First-principles data

c-BAs, nearest-neighbor As_B–As_B pair, charge 0 by r2SCAN (remark: such values missed their lab check, which had only other elements; one k-point can split like atoms by about 0.3 eV) → initial-state E_B(defective) − E_B(pristine) for B 1s, averaged over 2 atoms 3.0 Å from the defect center 0.12 eV, initial-state E_B(defective) − E_B(pristine) for B 1s, averaged over 2 atoms 3.2 Å from the defect center -0.12 eV, initial-state B 1s core-level binding energy shift relative to the pristine crystal for an atom 3.8 Å from the defect center 0.16 eV, initial-state E_B(defective) − E_B(pristine) for B 1s, averaged over 2 atoms 3.9 Å from the defect center 0.11 eV
h-BN (P63/mmc, #194), nearest-neighbor B_N–Si_B pair, at the measured lattice, charge -1 by r2SCAN (remark: such values missed their lab check, which had only other elements) → initial-state B 1s core-level binding energy shift relative to the pristine crystal for an atom 0.9 Å from the defect center -5.22 eV, initial-state E_B(defective) − E_B(pristine) for B 1s, averaged over 2 atoms 1.7 Å from the defect center -2.20 eV, initial-state E_B(defective) − E_B(pristine) for B 1s, averaged over 2 atoms 2.8 Å from the defect center -0.85 eV, initial-state B 1s core-level binding energy shift relative to the pristine crystal for an atom 3.1 Å from the defect center -0.63 eV, initial-state B 1s core-level binding energy shift relative to the pristine crystal for an atom 3.3 Å from the defect center -1.05 eV, initial-state E_B(defective) − E_B(pristine) for B 1s, averaged over 2 atoms 3.6 Å from the defect center -0.58 eV